Simulation summary

crystal & space group & method & calculated largest spacing between adjacent energy levels near the Fermi level [eV] \\
\hline
trigonal Sb₂TeSe & No. 156 & r2SCAN+D3(BJ) & 0.246 \\